Computed values

crystal, system, theory, remark, result
thermal atomic layer deposition of CoSi2 from Co(CO)3(NO) followed by SiH2I2 on the Si-terminated CoSi2(111) surface, "doses: 10 Pa for 2 s then 100 Pa for 10 s, with 5 s purges", a mean-field microkinetic model on rev-vdW-DF2 (worse than guessing on published processes), "this model missed its lab check; the model has no sink for the precursor's carbon, so any that stays limits growth; saturation is unsure, as dense layers rebuild the surface; no growth of CoSi2, with solid SiO2 favoured; that may be false, as this functional puts deposition too far uphill", net Co growth per cycle at 100 °C 0.00 atoms/nm²; net Si growth per cycle at 100 °C 0.00 atoms/nm²
thermal ALD of CoSi on Co/Si-terminated CoSi(100) using CpCo(CO)2 followed by Si2H6, "doses: 10 Pa for 2 s then 100 Pa for 10 s, with 5 s purges", a mean-field microkinetic model on optB88-vdW//rev-vdW-DF2 (worse than guessing on published processes), "this model missed its lab check; growth from the precursor alone may be false; the model has no sink for the precursor's carbon, so any that stays limits growth; no growth of CoSi, with solid SiC favoured; that may be false, as this functional puts deposition too far uphill", net Co growth per cycle at 100 °C 0.00 atoms/nm²; net Si growth per cycle at 100 °C 0.00 atoms/nm²; net Co growth per cycle at 200 °C 0.00 atoms/nm²; net Si growth per cycle at 200 °C 0.00 atoms/nm²